Computed values

At the rev-vdW-DF2 level, gaseous Zn(C9H16NO)2 (C9H16NO has SMILES CCCCN=C(C)C=C(C)[O-]) (from the crystal with space group P-1, 2 formula units per primitive cell) shows a μ of 3.02 D, a lowest harmonic frequency of 19 1/cm, a ⟨Zn–O⟩ of 1.960 Å and a ⟨Zn–N⟩ of 1.989 Å.